Relaxed structures from a DFT study of C on Si's site near the interface of Al2O3 on 4H-SiC(0001)

They can include metastable forms and reference structures, such as a clean host or a free molecule. Learned potentials proposed many of the starting structures, and made any amorphous part.

A periodic cell (Al50C76H4O81Si74, charge +1, net moment 1 μB), relaxed in r2SCAN:
285
Lattice="11.0974 0 0 -0.4268 11.0892 0 0.2194 0.2714 24.2736" pbc="T T T"
C 8.171 0.781 0.118
C 10.319 3.063 0.217
C 7.308 3.73 0.207
C 4.275 4.421 0.168
C 6.477 6.64 0.216
C 0.433 8.191 0.207
C 5.578 9.612 0.173
C 0.051 0.075 0.289
C 5.168 1.499 0.308
C 3.421 7.495 0.27
C 8.673 8.898 0.25
C 2.581 10.46 0.285
C 2.206 2.32 0.373
C 1.286 5.219 0.372
C 9.455 5.963 0.421
Si 6.478 0.248 0.798
Si 8.6 2.505 0.785
Si 5.602 3.253 0.833
Si 4.733 6.172 0.757
Si 6.885 8.384 0.78
Si 8.994 10.666 0.849
Si 0.452 1.824 0.879
Si 7.725 5.434 0.893
Si 1.698 6.998 0.864
Si 3.917 9.189 0.895
Si 0.867 9.881 0.883
Si 3.486 1.056 0.978
Si 2.632 4.038 0.996
Si 10.7 4.723 1.048
Si 9.908 7.683 0.983
C 6.467 0.278 2.72
C 8.599 2.505 2.72
C 5.601 3.251 2.743
C 4.733 6.208 2.7
C 6.904 8.422 2.705
C 3.472 1.041 2.823
C 0.491 1.786 2.776
C 2.617 4.007 2.844
C 7.731 5.456 2.781
C 1.748 6.95 2.774
C 9.879 7.69 2.838
C 3.888 9.185 2.771
C 0.913 9.908 2.777
C 9.022 10.65 2.751
C 10.718 4.724 2.878
Si 1.757 0.541 3.416
Si 9.87 1.286 3.388
Si 6.893 2.01 3.355
Si 3.913 2.771 3.428
Si 8.996 4.22 3.422
Si 6.018 4.98 3.376
Si 3.046 5.741 3.41
Si 8.158 7.189 3.4
Si 5.185 7.93 3.351
Si 2.186 8.674 3.409
Si 10.299 9.424 3.414
Si 7.316 10.143 3.369
Si 4.343 10.891 3.405
Si 0.91 3.494 3.456
Si 0.058 6.462 3.456
C 1.768 0.538 5.311
C 9.879 1.284 5.293
C 6.89 2.01 5.269
C 3.91 2.758 5.314
C 0.917 3.492 5.335
C 9.012 4.232 5.307
C 6.027 4.981 5.277
C 3.048 5.722 5.308
C 0.059 6.456 5.334
C 8.16 7.199 5.297
C 5.181 7.93 5.268
C 2.193 8.669 5.308
C 10.304 9.423 5.306
C 7.316 10.142 5.274
C 4.331 10.885 5.297
Si 6.466 0.282 5.898
Si 3.481 1.029 5.925
Si 0.49 1.766 5.938
Si 8.591 2.511 5.91
Si 5.623 3.256 5.903
Si 2.628 3.99 5.934
Si 10.724 4.725 5.939
Si 7.736 5.473 5.911
Si 4.757 6.21 5.915
Si 1.766 6.945 5.939
Si 9.869 7.696 5.926
Si 6.879 8.426 5.918
Si 3.906 9.158 5.922
Si 0.915 9.901 5.933
Si 9.018 10.648 5.914
C 6.462 0.28 7.79
C 3.494 1.024 7.821
C 0.503 1.76 7.831
C 8.594 2.517 7.796
C 5.635 3.262 7.791
C 2.633 3.977 7.825
C 10.731 4.721 7.826
C 7.753 5.481 7.795
C 4.761 6.204 7.81
C 1.764 6.93 7.826
C 9.87 7.7 7.809
C 6.871 8.426 7.821
C 3.904 9.153 7.83
C 0.919 9.892 7.825
C 9.013 10.649 7.807
Si 8.148 0.797 8.402
Si 5.221 1.534 8.397
Si 10.305 2.987 8.435
Si 7.338 3.775 8.434
Si 4.345 4.476 8.429
Si 9.455 5.977 8.441
Si 3.47 7.417 8.444
Si 8.578 8.921 8.444
Si 10.726 11.119 8.44
Si 2.223 2.249 8.457
Si 1.346 5.199 8.453
Si 6.471 6.689 8.45
Si 0.482 8.162 8.452
Si 5.606 9.663 8.477
Si 2.624 10.389 8.454
C 8.005 0.834 10.301
C 5.359 1.532 10.293
C 10.302 2.963 10.326
C 4.351 4.451 10.33
C 9.48 5.993 10.319
C 6.479 6.646 10.342
C 3.437 7.362 10.342
C 8.552 8.925 10.329
C 10.685 11.103 10.329
C 2.281 2.216 10.389
C 7.362 3.806 10.352
C 1.35 5.155 10.359
C 0.488 8.143 10.354
C 5.544 9.5 10.437
C 2.622 10.384 10.368
C 6.559 0.735 10.787
Si 0.51 1.728 10.916
Si 8.572 2.521 10.897
Si 5.679 3.284 10.905
Si 10.717 4.709 10.941
Si 4.772 6.176 10.945
Si 8.908 10.662 10.91
Si 3.627 0.991 10.952
Si 2.657 3.96 10.952
Si 7.822 5.517 11.032
Si 1.737 6.868 10.964
Si 9.859 7.719 10.971
Si 6.885 8.33 11.017
Si 3.812 9.053 10.955
Si 0.883 9.87 10.962
O 5.785 10.659 11.418
H 0.527 1.691 12.394
H 4.734 6.157 12.437
O 10.651 4.683 12.529
O 9.002 10.761 12.54
O 3.85 1.021 12.635
O 8.428 2.479 12.558
O 5.667 3.213 12.589
O 2.819 3.997 12.643
O 1.791 6.82 12.636
O 9.732 7.901 12.628
O 6.896 8.209 12.614
O 3.673 9.116 12.611
O 0.847 9.673 12.612
O 8.061 5.648 12.676
Al 3.967 10.622 13.507
Al 4.109 3.028 13.591
Al 8.121 7.414 13.582
Al 9.52 1.103 13.711
Al 9.387 4.215 13.654
Al 1.88 8.415 13.701
Al 10.099 9.46 13.698
Al 6.948 2.536 13.82
Al 2.522 5.436 13.935
O 10.296 2.667 14.134
O 10.412 11.149 14.402
O 7.849 1.037 14.491
O 7.794 3.843 14.64
O 8.642 8.932 14.614
O 2.614 10.091 14.605
O 5.203 2.087 14.667
O 3.956 4.477 14.744
O 2.805 7.096 14.742
O 2.006 1.668 14.84
O 0.386 8.758 14.797
Al 1.013 11.064 14.886
Al 0.69 2.812 15.044
O 1.265 4.557 14.972
O 9.784 5.325 15.044
O 5.088 10.466 14.987
O 7.598 6.837 15.247
Al 6.623 11.19 15.714
Al 7.971 5.191 15.775
Al 0.145 5.512 16.004
Al 3.807 9.615 16.073
Al 4.721 1.454 16.238
Al 8.107 8.405 16.225
Al 4.454 4.451 16.444
Al 2.812 7.186 16.504
O 10.945 2.409 16.619
Al 0.33 8.632 16.638
O 0.551 10.704 16.622
O 0.959 6.914 16.663
O 6.244 4.404 16.776
O 4.523 8.025 16.802
O 6.389 1.388 16.865
O 2.297 8.909 16.853
O 7.296 10.032 16.852
O 3.472 11.15 16.958
O 4.037 2.825 17.142
O 9.659 8.473 17.163
O 8.925 5.107 17.329
O 3.252 5.571 17.283
Al 0.218 0.987 17.59
O 0.363 4.706 17.646
Al 6.843 2.951 17.706
O 7.268 7.458 17.711
Al 10.044 3.587 17.757
Al 1.911 10.477 17.837
O 8.529 2.653 18.091
Al 5.607 7.79 18.209
O 1.857 1.129 18.353
Al 1.881 5.189 18.436
Al 8.646 6.526 18.369
O 9.631 11.224 18.529
Al 3.28 2.15 18.595
O 0.56 9.088 18.605
Al 7.094 10.33 18.659
O 5.517 9.498 18.87
Al 9.878 9.121 18.996
O 10.657 2.583 19.201
O 2.382 3.58 19.224
O 2.68 10.023 19.329
Al 9.135 1.464 19.4
O 6.149 3.47 19.357
O 9.818 7.275 19.439
O 7.354 0.83 19.529
O 4.599 1.197 19.457
O 5.339 6.472 19.512
O 8.149 9.313 19.597
O 1.682 6.459 19.688
Al 4.292 10.477 19.679
O 8.124 5.534 19.756
Al 1.764 8.442 19.827
Al 6.465 5.132 19.939
Al 1.01 2.847 20.12
Al 5.908 2.057 20.457
O 3.371 8.156 20.594
Al 9.426 6.3 20.928
O 10.182 9.728 20.914
O 1.516 1.369 21.031
Al 4.406 6.909 21.066
O 9.612 1.181 21.195
O 0.656 4.193 21.177
Al 1.496 5.822 21.434
Al 8.504 9.194 21.398
O 4.504 10.343 21.437
Al 11.148 0.27 21.486
O 1.348 9.11 21.513
O 4.414 2.556 21.595
O 3.412 5.477 21.597
O 11.017 6.851 21.742
O 8.271 7.408 21.711
O 7.199 2.343 21.785
O 6.438 5.152 21.776
O 5.719 7.891 21.85
O 9.24 4.698 22.01
Al 3.011 9.339 22.044
O 7.264 10.373 21.959
Al 2.977 1.44 22.127
Al 8.258 0.952 22.382
Al 7.65 3.962 22.514
Al -0.003 8.519 22.541
Al 5.75 9.61 22.481
Al 3.933 4.068 22.61
Al 6.873 6.791 22.563
Al 10.833 4.204 22.733
O 2.747 10.959 23.034
O 0.39 0.356 23.137
O 3.502 8.03 23.113
O 9.373 9.155 23.105
O 2.598 2.819 23.171
O 1.225 5.251 23.216
H 5.361 1.761 23.488
H 9.728 6.285 23.607

A periodic cell (Al50C76H4O81Si74, charge -1, net moment 1 μB), relaxed in r2SCAN:
285
Lattice="11.0974 0 0 -0.4268 11.0892 0 0.2194 0.2714 24.2736" pbc="T T T"
C 8.172 0.788 0.114
C 10.323 3.073 0.215
C 7.309 3.739 0.2
C 4.276 4.432 0.164
C 6.477 6.648 0.213
C 0.431 8.198 0.203
C 5.577 9.619 0.172
C 0.051 0.082 0.286
C 5.17 1.511 0.303
C 3.423 7.509 0.275
C 8.669 8.904 0.258
C 2.58 10.471 0.273
C 2.208 2.33 0.367
C 1.288 5.229 0.369
C 9.457 5.972 0.418
Si 6.48 0.258 0.793
Si 8.603 2.515 0.78
Si 5.604 3.266 0.831
Si 4.734 6.183 0.758
Si 6.884 8.392 0.782
Si 8.996 10.676 0.848
Si 0.455 1.834 0.876
Si 7.727 5.443 0.89
Si 1.698 7.01 0.862
Si 3.917 9.203 0.895
Si 0.869 9.89 0.876
Si 3.487 1.068 0.97
Si 2.635 4.05 0.992
Si 10.704 4.734 1.046
Si 9.91 7.692 0.985
C 6.473 0.298 2.71
C 8.607 2.523 2.712
C 5.606 3.272 2.736
C 4.739 6.226 2.698
C 6.91 8.436 2.701
C 9.031 10.668 2.744
C 3.477 1.06 2.813
C 0.498 1.804 2.77
C 2.623 4.026 2.839
C 7.737 5.471 2.776
C 1.755 6.968 2.77
C 9.888 7.705 2.837
C 3.893 9.205 2.767
C 0.92 9.925 2.768
C 10.725 4.742 2.876
Si 6.9 2.034 3.348
Si 1.763 0.559 3.412
Si 9.877 1.305 3.385
Si 3.92 2.791 3.427
Si 9.004 4.238 3.424
Si 6.024 4.999 3.38
Si 3.053 5.761 3.412
Si 8.167 7.204 3.398
Si 5.19 7.95 3.351
Si 2.192 8.693 3.408
Si 10.308 9.441 3.412
Si 7.325 10.163 3.36
Si 4.348 10.912 3.399
Si 0.918 3.512 3.457
Si 0.069 6.479 3.46
C 6.901 2.046 5.248
C 1.777 0.562 5.301
C 9.889 1.311 5.284
C 3.919 2.785 5.309
C 0.928 3.516 5.331
C 9.024 4.258 5.308
C 6.034 5.007 5.279
C 3.059 5.75 5.304
C 0.077 6.479 5.336
C 8.176 7.217 5.287
C 5.191 7.958 5.26
C 2.203 8.695 5.301
C 10.318 9.445 5.296
C 7.331 10.17 5.252
C 4.341 10.915 5.279
Si 6.481 0.319 5.872
Si 3.491 1.054 5.923
Si 0.5 1.79 5.939
Si 8.599 2.536 5.915
Si 5.633 3.279 5.912
Si 2.639 4.02 5.939
Si 10.738 4.75 5.948
Si 7.745 5.497 5.921
Si 4.766 6.242 5.924
Si 9.884 7.719 5.927
Si 6.899 8.453 5.901
Si 3.915 9.192 5.917
Si 0.927 9.927 5.936
Si 9.032 10.673 5.907
Si 1.786 6.975 5.953
C 6.484 0.325 7.728
C 3.5 1.057 7.804
C 0.516 1.789 7.822
C 8.605 2.545 7.796
C 5.644 3.286 7.797
C 2.647 4.019 7.82
C 10.747 4.752 7.829
C 7.759 5.51 7.801
C 4.772 6.246 7.812
C 1.794 6.971 7.84
C 9.892 7.725 7.802
C 6.903 8.462 7.779
C 3.919 9.202 7.81
C 0.935 9.922 7.821
C 9.038 10.678 7.786
Si 8.165 0.812 8.4
Si 5.228 1.544 8.406
Si 10.315 3.013 8.44
Si 4.362 4.511 8.441
Si 9.465 6.005 8.447
Si 6.483 6.746 8.445
Si 8.604 8.957 8.431
Si 5.641 9.713 8.411
Si 10.746 11.148 8.448
Si 2.237 2.289 8.453
Si 7.345 3.798 8.455
Si 1.363 5.242 8.47
Si 3.505 7.486 8.474
Si 0.501 8.195 8.461
Si 2.637 10.433 8.467
C 7.98 0.768 10.3
C 5.375 1.425 10.301
C 10.296 2.974 10.317
C 4.381 4.48 10.33
C 9.48 6.022 10.316
C 6.483 6.787 10.32
C 8.604 8.966 10.306
C 5.693 9.911 10.308
C 10.722 11.135 10.336
C 2.284 2.285 10.359
C 7.364 3.832 10.368
C 1.367 5.226 10.376
C 3.527 7.519 10.387
C 0.506 8.178 10.351
C 2.625 10.449 10.379
C 6.489 0.334 10.531
Si 0.531 1.768 10.909
Si 8.548 2.491 10.912
Si 5.697 3.238 10.936
Si 8.952 10.688 10.924
Si 3.599 1.06 10.984
Si 2.673 4.018 10.953
Si 10.703 4.736 10.951
Si 7.792 5.596 11.026
Si 4.811 6.245 10.951
Si 1.798 6.961 10.979
Si 9.871 7.743 10.965
Si 6.892 8.539 10.982
Si 3.996 9.303 10.977
Si 0.919 9.887 10.99
H 0.585 1.733 12.381
H 4.789 6.199 12.439
O 10.566 4.682 12.533
O 8.532 2.469 12.574
O 5.655 3.292 12.591
O 2.805 4.046 12.635
O 7.941 5.79 12.644
O 1.838 6.884 12.645
O 9.719 7.91 12.615
O 6.899 8.372 12.577
O 4.054 9.497 12.591
O 0.875 9.622 12.628
O 9.066 10.75 12.557
O 3.746 1.209 12.654
O 6.444 0.713 13.012
Al 4.571 11.002 13.4
Al 8.059 7.448 13.539
Al 4.124 3.014 13.559
Al 6.945 2.257 13.725
Al 9.4 4.011 13.675
Al 10.111 9.408 13.715
Al 9.613 1.021 13.805
Al 1.811 8.405 13.809
Al 2.54 5.427 13.95
O 10.43 2.584 14.122
O 10.531 11.065 14.403
O 7.766 3.745 14.566
O 8.617 8.935 14.618
O 2.555 9.956 14.648
O 3.943 4.491 14.728
O 8.17 1.084 14.84
O 5.116 2.141 14.753
O 2.778 7.068 14.779
O 0.293 8.568 14.819
Al 1.119 11.061 14.91
O 2.053 1.655 14.983
O 1.277 4.54 14.993
Al 0.744 2.793 15.111
O 9.779 5.18 15.052
O 7.623 6.805 15.229
O 5.059 10.579 15.201
Al 7.958 5.112 15.692
Al 6.692 11.21 15.793
Al 0.127 5.47 16.001
Al 3.734 9.611 16.034
Al 4.706 1.343 16.238
Al 8.101 8.373 16.218
Al 4.442 4.363 16.41
Al 2.822 7.141 16.534
O 10.922 2.367 16.649
Al 0.322 8.566 16.646
O 0.537 10.624 16.631
O 0.955 6.844 16.724
O 6.226 4.376 16.761
O 4.506 8.004 16.792
O 6.354 1.35 16.947
O 2.271 8.839 16.931
O 7.308 9.986 16.907
O 3.381 11.11 17.032
O 4.025 2.763 17.154
O 9.647 8.427 17.176
O 8.879 5.061 17.311
O 3.254 5.515 17.29
Al 0.184 0.905 17.548
O 0.328 4.657 17.649
Al 6.814 2.931 17.677
O 7.253 7.426 17.71
Al 10 3.552 17.756
Al 1.869 10.421 17.88
O 8.49 2.615 18.097
Al 5.593 7.773 18.179
Al 8.624 6.476 18.344
O 1.78 1.089 18.386
Al 1.856 5.161 18.405
O 9.606 11.209 18.547
Al 3.234 2.094 18.566
O 0.528 9.057 18.648
Al 7.074 10.301 18.682
O 5.497 9.465 18.89
Al 9.85 9.068 18.991
O 2.352 3.545 19.207
O 10.578 2.62 19.261
Al 9.111 1.456 19.404
O 6.138 3.445 19.356
O 9.793 7.232 19.429
O 2.639 10.01 19.392
O 4.558 1.175 19.484
O 5.334 6.449 19.501
O 7.329 0.796 19.578
O 8.139 9.289 19.622
O 1.67 6.426 19.683
Al 4.267 10.462 19.666
O 8.111 5.503 19.757
Al 1.747 8.405 19.835
Al 6.451 5.103 19.921
Al 0.981 2.827 20.099
Al 5.904 2.026 20.438
O 3.355 8.119 20.601
Al 9.41 6.274 20.916
O 10.178 9.694 20.945
O 1.497 1.363 21.039
Al 4.412 6.884 21.037
O 9.596 1.145 21.204
O 0.67 4.171 21.189
Al 1.496 5.802 21.42
Al 8.494 9.176 21.411
O 4.499 10.316 21.43
Al 11.138 0.253 21.483
O 1.343 9.074 21.528
O 4.419 2.551 21.603
O 3.414 5.466 21.595
O 11.004 6.83 21.735
O 8.27 7.385 21.719
O 7.191 2.33 21.79
O 6.428 5.135 21.771
O 5.713 7.867 21.843
O 9.238 4.681 22.009
Al 3.006 9.331 22.028
O 7.254 10.348 21.98
Al 2.971 1.445 22.109
Al 8.243 0.934 22.378
Al 7.645 3.948 22.504
Al -0.022 8.506 22.53
Al 5.733 9.585 22.481
Al 3.941 4.062 22.604
Al 6.866 6.772 22.558
Al 10.836 4.203 22.728
O 2.745 10.966 23.022
O 0.383 0.352 23.135
O 3.52 8.058 23.124
O 9.361 9.14 23.117
O 2.598 2.823 23.166
O 1.226 5.26 23.215
H 5.362 1.776 23.483
H 9.732 6.293 23.605

A periodic cell (Al50C76H4O81Si74, charge -2), relaxed in r2SCAN:
285
Lattice="11.0974 0 0 -0.4268 11.0892 0 0.2194 0.2714 24.2736" pbc="T T T"
C 8.158 0.786 0.109
C 10.315 3.066 0.201
C 7.3 3.738 0.189
C 4.266 4.429 0.156
C 6.464 6.647 0.209
C 0.416 8.197 0.195
C 5.562 9.617 0.172
C 0.036 0.08 0.285
C 5.157 1.51 0.301
C 3.41 7.509 0.272
C 8.655 8.902 0.256
C 2.567 10.469 0.267
C 2.199 2.325 0.36
C 1.277 5.221 0.351
C 9.442 5.971 0.412
Si 4.721 6.182 0.749
Si 6.466 0.257 0.787
Si 8.592 2.513 0.768
Si 5.594 3.266 0.822
Si 1.683 7.006 0.847
Si 6.87 8.392 0.777
Si 8.98 10.676 0.844
Si 0.445 1.831 0.871
Si 7.713 5.441 0.882
Si 3.901 9.203 0.891
Si 0.854 9.889 0.869
Si 3.474 1.065 0.967
Si 2.624 4.046 0.982
Si 10.689 4.73 1.024
Si 9.897 7.692 0.977
C 6.457 0.302 2.709
C 8.592 2.527 2.706
C 5.591 3.275 2.732
C 4.723 6.228 2.693
C 6.893 8.441 2.699
C 9.013 10.672 2.742
C 3.461 1.062 2.813
C 0.482 1.806 2.768
C 2.607 4.028 2.832
C 7.72 5.473 2.772
C 1.738 6.969 2.759
C 9.872 7.709 2.832
C 3.875 9.209 2.766
C 0.902 9.928 2.765
C 10.708 4.743 2.862
Si 6.884 2.04 3.345
Si 5.172 7.953 3.345
Si 1.747 0.562 3.412
Si 9.859 1.31 3.382
Si 3.904 2.794 3.424
Si 8.988 4.241 3.418
Si 6.006 5.002 3.377
Si 3.035 5.764 3.402
Si 8.15 7.207 3.39
Si 2.173 8.695 3.401
Si 10.29 9.447 3.409
Si 7.308 10.169 3.358
Si 4.332 10.917 3.399
Si 0.9 3.516 3.45
Si 0.051 6.48 3.45
C 6.881 2.058 5.248
C 1.758 0.571 5.302
C 9.866 1.321 5.282
C 3.898 2.793 5.308
C 0.907 3.525 5.327
C 9.002 4.264 5.306
C 6.012 5.013 5.279
C 3.039 5.759 5.294
C 0.056 6.485 5.328
C 8.156 7.223 5.277
C 5.171 7.966 5.255
C 2.18 8.702 5.294
C 10.296 9.456 5.298
C 7.311 10.183 5.252
C 4.324 10.924 5.281
Si 6.463 0.335 5.877
Si 3.473 1.063 5.931
Si 0.476 1.799 5.939
Si 8.576 2.543 5.924
Si 5.609 3.285 5.921
Si 2.617 4.032 5.933
Si 10.716 4.757 5.946
Si 7.722 5.506 5.916
Si 4.743 6.251 5.919
Si 1.765 6.981 5.947
Si 9.864 7.726 5.918
Si 6.882 8.462 5.887
Si 3.89 9.2 5.912
Si 0.907 9.937 5.938
Si 9.011 10.688 5.913
C 6.467 0.347 7.731
C 3.481 1.071 7.811
C 0.485 1.802 7.817
C 8.574 2.555 7.809
C 5.615 3.292 7.809
C 2.62 4.039 7.809
C 10.716 4.763 7.827
C 7.729 5.527 7.797
C 4.745 6.261 7.808
C 1.77 6.981 7.831
C 9.868 7.736 7.791
C 6.888 8.478 7.758
C 3.891 9.215 7.799
C 0.915 9.935 7.824
C 9.015 10.702 7.796
Si 8.132 0.826 8.447
Si 5.211 1.542 8.447
Si 2.207 2.31 8.441
Si 4.332 4.524 8.442
Si 9.435 6.019 8.442
Si 6.452 6.771 8.425
Si 8.591 8.979 8.415
Si 5.619 9.734 8.371
Si 10.284 3.024 8.451
Si 7.315 3.816 8.462
Si 1.331 5.255 8.47
Si 3.476 7.503 8.474
Si 0.479 8.204 8.451
Si 2.617 10.451 8.483
Si 10.729 11.161 8.46
C 5.67 9.88 10.214
C 5.339 1.432 10.34
C 2.241 2.319 10.31
C 10.26 2.988 10.33
C 4.347 4.503 10.331
C 9.437 6.042 10.31
C 6.443 6.831 10.307
C 0.48 8.18 10.331
C 8.6 8.999 10.292
C 7.981 0.786 10.353
C 7.324 3.87 10.368
C 1.32 5.243 10.374
C 3.488 7.538 10.392
C 2.614 10.471 10.402
C 10.728 11.145 10.354
C 6.468 0.284 10.816
Si 0.524 1.795 10.91
Si 5.657 3.246 10.921
Si 4.77 6.268 10.946
Si 9.85 7.759 10.941
Si 6.879 8.578 10.871
Si 3.551 1.121 11.023
Si 8.511 2.532 10.953
Si 2.628 4.034 10.954
Si 10.652 4.75 10.957
Si 7.738 5.65 11.014
Si 1.765 6.966 10.988
Si 3.994 9.331 10.965
Si 0.924 9.873 10.996
Si 8.973 10.731 10.962
H 0.618 1.778 12.37
H 4.784 6.239 12.434
O 10.438 4.711 12.531
O 6.875 8.793 12.539
O 4.327 9.623 12.533
O 3.576 1.461 12.599
O 8.408 2.6 12.601
O 5.625 3.257 12.575
O 2.744 4.101 12.62
O 7.752 6.022 12.601
O 1.828 6.869 12.648
O 9.674 7.941 12.587
O 0.91 9.493 12.6
O 9.062 10.793 12.598
Al 5.881 10.525 12.711
Al 8.034 7.575 13.536
Al 4.006 2.935 13.565
Al 9.419 3.905 13.722
Al 10.215 9.352 13.717
O 6.973 0.633 13.823
Al 6.793 2.462 13.775
Al 1.798 8.348 13.861
Al 9.776 0.882 14.022
Al 2.529 5.419 13.955
O 10.5 2.523 14.077
O 10.804 10.99 14.249
O 7.777 3.732 14.638
O 8.645 8.977 14.604
O 5.177 2.246 14.738
O 3.916 4.474 14.7
O 2.548 9.844 14.68
O 2.781 7.037 14.788
O 0.26 8.423 14.823
Al 1.303 11.107 14.924
O 2.129 1.726 14.996
O 1.257 4.558 14.992
Al 0.78 2.815 15.121
O 9.778 5.135 15.054
O 7.636 6.856 15.203
O 8.893 0.778 15.479
O 5.117 10.602 15.529
Al 7.971 5.16 15.716
Al 6.869 11.242 15.706
Al 0.115 5.475 16.026
Al 4.871 1.206 16.134
Al 3.757 9.632 16.063
Al 8.111 8.412 16.233
Al 4.476 4.313 16.363
Al 2.845 7.125 16.548
O 10.968 2.411 16.648
Al 0.338 8.545 16.645
O 0.53 10.608 16.592
O 6.267 4.441 16.746
O 0.975 6.834 16.747
O 4.505 7.965 16.799
O 6.495 1.42 16.875
O 7.3 9.918 16.922
O 2.286 8.831 16.982
O 3.268 11.204 17.049
O 4.139 2.712 17.091
O 9.661 8.403 17.181
O 8.933 5.111 17.308
O 3.28 5.477 17.264
Al 11.199 0.87 17.461
Al 6.837 2.968 17.646
O 0.349 4.663 17.673
O 7.267 7.399 17.709
Al 10.028 3.564 17.78
Al 1.818 10.419 17.901
O 8.502 2.685 18.147
Al 5.612 7.774 18.159
Al 8.657 6.507 18.348
O 1.686 1.084 18.397
Al 3.256 1.972 18.396
Al 1.911 5.109 18.392
Al 7.069 10.304 18.648
O 9.587 11.194 18.552
O 0.519 9.072 18.654
O 5.492 9.455 18.897
Al 9.839 9.097 18.988
O 2.411 3.475 19.127
O 10.583 2.614 19.274
O 6.148 3.456 19.34
Al 9.108 1.47 19.397
O 2.622 10.021 19.41
O 4.567 1.151 19.463
O 5.35 6.448 19.494
O 9.803 7.262 19.453
O 7.329 0.799 19.57
O 8.126 9.294 19.626
O 1.698 6.397 19.669
Al 4.262 10.449 19.662
O 8.133 5.513 19.753
Al 1.753 8.389 19.815
Al 6.472 5.105 19.898
Al 1.046 2.75 20.011
Al 5.908 2.02 20.39
O 3.361 8.115 20.589
Al 9.417 6.268 20.913
O 1.507 1.324 21.043
Al 4.419 6.874 21.006
O 10.175 9.688 20.962
O 9.588 1.138 21.205
O 0.734 4.106 21.157
Al 1.507 5.765 21.39
Al 8.482 9.171 21.403
O 4.488 10.31 21.433
Al 11.133 0.255 21.48
O 1.341 9.039 21.52
O 4.427 2.539 21.596
O 3.429 5.46 21.588
O 11.012 6.8 21.733
O 8.274 7.376 21.728
O 7.186 2.327 21.781
O 6.446 5.132 21.76
O 5.707 7.858 21.841
O 9.261 4.654 21.996
Al 2.998 9.323 22.011
O 7.242 10.338 21.987
Al 2.986 1.432 22.085
Al 8.229 0.929 22.361
Al 7.655 3.939 22.484
Al -0.034 8.492 22.508
Al 5.719 9.576 22.477
Al 3.942 4.046 22.586
Al 6.862 6.764 22.55
Al 10.867 4.147 22.681
O 2.731 10.956 23.021
O 0.359 0.354 23.138
O 3.519 8.069 23.125
O 9.347 9.134 23.119
O 2.607 2.801 23.163
O 1.233 5.226 23.197
H 5.349 1.775 23.481
H 9.719 6.282 23.599
